Simulation summary

* LaAlN [No. 129]: r2SCAN+rVV10 net magnetic moment 0.00 μB/atom
* TaW4Sn [I4/mmm]: r2SCAN net magnetic moment 0.00 μB/atom
* Ta2WC3 [No. 186]: r2SCAN net magnetic moment 0.00 μB/atom
* Na3LiMo6Se8 [No. 1]: r2SCAN net magnetic moment 0.00 μB/atom
* SrRh3O6 [No. 12]: r2SCAN (remark: the magnetic order is undecided) net magnetic moment 0.10 μB/atom
* Hg2SiO4 [Fddd]: HSE06 net magnetic moment 0.00 μB/atom
* Ca11AgCo8Ge12O48 [C2]: r2SCAN+U (remark: the magnetic order is undecided) net magnetic moment 0.01 μB/atom
* ScHf8TiN12 [No. 10]: r2SCAN net magnetic moment 0.00 μB/atom
* LaMn3Ti4O12 [No. 204]: r2SCAN+U (remark: the magnetic order is undecided) net magnetic moment 0.80 μB/atom
* Ca10Ac5P4NI20 [P1]: r2SCAN net magnetic moment 0.00 μB/atom
* KLi3In4Te8 [P-4]: r2SCAN+rVV10 net magnetic moment 0.00 μB/atom
* Li3Ti3Mo4Si4N16 [P2/m]: r2SCAN net magnetic moment 0.00 μB/atom
* KWO3 [No. 201]: r2SCAN net magnetic moment 0.00 μB/atom
* RbMgSb [No. 129]: r2SCAN net magnetic moment 0.00 μB/atom
* Mg18GeSe13S6 [No. 148]: r2SCAN+rVV10 net magnetic moment 0.00 μB/atom
* Mg5InAl9Te20 [No. 82]: r2SCAN+rVV10 net magnetic moment 0.00 μB/atom
* CsHf4Ta2N9 [No. 2]: r2SCAN net magnetic moment 0.00 μB/atom
* Mg27Te16Se7S4 [No. 160]: r2SCAN+rVV10 net magnetic moment 0.00 μB/atom
* AgWO4 [No. 2]: r2SCAN net magnetic moment 0.00 μB/atom
* Ta4MoS2 [No. 139]: r2SCAN+rVV10 net magnetic moment 0.00 μB/atom
* K3LiMo6Se8 [No. 2]: r2SCANh net magnetic moment 0.00 μB/atom
* YCu3S3 [R-3]: r2SCAN net magnetic moment 0.00 μB/atom
* LuGe2 [Cmmm]: r2SCAN net magnetic moment 0.00 μB/atom
* Mg5PtV12O36 [No. 12]: r2SCAN net magnetic moment 0.00 μB/atom
* V4Ga2C3 [No. 194]: r2SCAN net magnetic moment 0.00 μB/atom
* Ca4PdO5 [No. 87]: r2SCAN+rVV10 net magnetic moment 0.00 μB/atom
* CdGeN2 (cadmium germanium nitride) [No. 122]: HSEsol net magnetic moment 0.00 μB/atom
* LiBaSb [No. 194]: r2SCAN net magnetic moment 0.00 μB/atom
* CsNb16Si4Te16 [No. 12]: r2SCAN+rVV10 net magnetic moment 0.00 μB/atom
* Mg2SnTe2I2 [No. 164]: r2SCAN+rVV10 net magnetic moment 0.00 μB/atom
* MgHgSi2P4 [No. 82]: r2SCAN net magnetic moment 0.00 μB/atom
* Sr2TeSe5 [No. 35]: r2SCAN net magnetic moment 0.00 μB/atom